Computed values

We ran DFT-r2SCAN on a substitutional sulfur impurity at the selenium site in Rb2SeCl6 in Fm-3m (on 1 of 4 sublattice sites) and found that its a is 10.05 angstrom, its ⟨dNN⟩ (dopant site, 6-fold coordination) is 2.335 angstrom and its ΔV_atom/V_atom is -0.935 %.
We ran DFT-PBEsol on an ordered Hg0.75Zn0.25Te(11-20) slab in R3m (film 9.1 angstroms in thickness) and found that its EA is 4.15 eV.
When a substitutional gallium impurity at the silicon site (site 1 of 2) in Y2Si2O7 in P2_1/m (on 1 of 8 sublattice sites) is calculated with DFT-PBEsol, the net spin magnetization integrated over the cell is 1 μ_B and the maximum atom-resolved spin moment is 0.108 μ_B.
When a neutral vacancy on the selenium sublattice (site 7 of 7) in ordered In0.5Ga0.5Se0.875Te0.125 in P1 (cell size N_atoms = 32) is calculated with HSE06+D3(BJ), the calculated widest DOS gap near the Fermi level EF is 0.885 eV and the calculated E_gap (HOMO-LUMO) is 0.885 eV.
We ran SCAN+rVV10 on a substitutional tellurium impurity at the arsenic site in ordered ScP0.25As0.25Sb0.5 in P2/m (on 1 of 4 sublattice sites) and found that its density of electronic states g(E) within roughly 0.4 eV on either side of the Fermi level is 0.217 states/eV per atom.
When PtSSe in P3m1 is calculated with DFT (LDA), the density of electronic states g(E) within roughly 0.4 eV on either side of the Fermi level is 0.164 states/eV per atom.
We ran optPBE-vdW on InSn3 in P63/mmc and found that its density of electronic states g(E) within roughly 0.2 eV on either side of the Fermi level is 0.522 states/eV per atom.
We ran DFT-HSE06 on the (11-20) surface of Zr4AuGaN2 in P-6m2 (4.9 Å film) and found that its WF is 3.38 eV.